PET-OMat-S (machine-learned potential) run on In2AlAs3 in P3m1, #156, in the unit cell of In2AlSb3 finished: elastic constant C44 = 21.38 GPa, Poisson's ratio (Hill average) = 0.018, longitudinal speed of sound in a polycrystal = 3.403 km/s, transverse speed of sound in a polycrystal = 2.383 km/s, elastic Debye temperature = 237.1 K
PBEsol+D3(BJ) run on Ga6AlSb2As5 in Cm finished: hole mass (harmonic mean over directions) = 0.075 m_e
DFT-PBE run on CoPt2NiSi4 in Pm, #6 finished: formation energy = -0.6 eV per atom
PET-OMAD-S (machine-learned potential) run on ordered Ta0.5Nb0.5C in P-6m2, #187, biaxially strained by -1.2% in the (10-10) plane finished: energy relative to the unstrained cell = 6.295 meV/atom, mean in-plane stress, positive in tension = -7.651 GPa